Calculated properties

## W in #229, La on W's site at the coherent twin boundary on (112)
RPBE on r2SCAN geometries results
remark: not checked against measurements
E_seg at the site nearest the fault plane, negative for binding: -0.261 eV
segregation energy at the lowest-energy site near the fault (negative = bound): -0.710 eV

## Sn3 cluster on Mo(110), most stable cluster geometry obtained, surface reaction not included
RPBE results
remark: the same calculation in r2SCAN+rVV10 missed its lab check
E_b = [n E_adatom/slab − E_cluster/slab − (n − 1) E_slab]/n: 0.09 eV
energy to remove one atom from the cluster as an isolated adatom: 0.11 eV
average binding energy per atom of the supported cluster, free-atom reference (positive = bound): 3.95 eV

## water-solvated [BiCl3(H2O)3] complex, S = 0 state in an octahedral environment
ωB97M-V/SMD//B3LYP-D4 with no outer waters results
IAO charge on Bi: 1.46 e
mean q_IAO per Cl ligand: -0.58 e
mean q_IAO per H₂O ligand: 0.09 e
q_IAO(most positive H): 0.426 e

## wurtzite-structure AlN containing 8.33 at.% zinc and 8.33 at.% silicon relative to total cations, single-domain (0001) epitaxial film, -3% biaxial strain, alloy modeled by one Al40Zn4Si4N48 SQS
r2SCAN meta-GGA results
remark: not checked against measurements
stiffness tensor element c11: 453 GPa
stiffness tensor element c12: 182 GPa
stiffness tensor element c13: 112 GPa
stiffness tensor element c33: 462 GPa
stiffness tensor element c44: 105 GPa

## amorphous InGaZnO4, Zn atom (bonded to 4 O; 2.46 Å from the defect) at interstitial H (charge +1; as a hydroxyl; nearest metals Zn at 2.3 Å, Zn at 2.5 Å, In at 2.5 Å, In at 2.6 Å and In at 2.8 Å)
r2SCAN meta-GGA results
remark: not checked against measurements; a learned potential made the glass; without the cell's charged background, about 0.2 eV higher per unit of positive charge; with the core hole its sign may differ
initial-state Zn 1s core-level shift (CLS) from the mean Zn binding energy in the defect-free film: -0.08 eV
change in the atom's initial-state Zn 1s binding energy on introducing the defect: 0.20 eV

## phosphorus-doped oxide (PSG) with 1 P per 8 Si (Si32P4O74 cell), reaction Si-O + HBr → Si-Br + H-O of one molecule with one Si-O bond, for one 1.63 Å Si–O bond selected for low product energy, attacked Si coordinated by 4 O, leaving O by 2 Si, Si–O–Si angle 137°
PBE0-D3(BJ) on r2SCAN+rVV10 geometries results
remark: the same calculation in r2SCAN+rVV10 missed its lab check on reaction energies; the glass is a bond-switching model
ΔE_r with respect to the isolated gas molecule and the empty glass host (exothermic if < 0): -0.22 eV

## gas-phase dissociative ionization e⁻ + TiCpMe3 → TiCpMe2 + CH3⁺ + 2 e⁻
B2GP-PLYP-D3(BJ)//ωB97X-D3(BJ) results
remark: not checked against measurements
reaction threshold energy from thermochemistry at 0 K: 12.24 eV

## Fe on free-standing 1L h-BN with a V_B whose 3 under-coordinated rim atoms are replaced by O, at the transition state for crossing the sheet
r2SCAN+rVV10 results
atom–sheet distance, measured from the sheet's mid-plane: 0.00 Å
Fe Bader charge: 0.64 e
Hirshfeld spin population of Fe, N↑ − N↓: 2.11 μB
total spin moment of the cell: 2 μB
shortest Fe–O interatomic distance: 1.87 Å
shortest Fe–B interatomic distance: 2.05 Å

## wurtzite AlN with Zn on 25% of the cation sites and Ge on 25% of the cation sites, stress-free, one quasi-random Al24Zn12Ge12N48 cell, single domain
GGA-PBEsol results
remark: not checked against measurements
piezoelectric tensor element e33: 0.98 C/m²
piezoelectric tensor element e31: -0.48 C/m²
piezoelectric tensor element e15: -0.33 C/m²
e31,f piezoelectric coefficient of a substrate-clamped film: -0.74 C/m²

## polar orthorhombic (Pca21) Hf0.5Zr0.5O2 with Ba on 3.12% of the cation sites and compensating vacancies on 1.56% of the O sites, stress-free, one quasi-random Zr16Hf15BaO63 cell
r2SCAN meta-GGA results
remark: not checked against measurements
a-axis lattice constant: 5.288 Å
b-axis lattice parameter: 5.054 Å
lattice parameter c: 5.107 Å

## amorphous Al2O3 with 7.2 OH per nm², MoOCl4 adsorbed on a full inhibitor layer of acetic acid (bound by AcOH + OH* → C2H3O2* + H2O; 5.4 per nm²), 1.11 nm² cell
rev-vdW-DF2//r2SCAN+rVV10 results
remark: not checked against measurements; one patch of a glass that a learned potential made; the reference layer relaxed to a lower form; the slab has a lower form
molecular ΔE_ads (negative for binding): -0.70 eV

## the gas-phase reaction CH2NH → HCN + H2
transition-state theory on PBE0-D3(BJ) with Lindemann falloff results
remark: the same calculation in ωB97M-V missed its lab check on main-group rates
base-10 logarithm of the reaction rate constant in s⁻¹ at 300 °C in N2 at 100 Pa: -23.3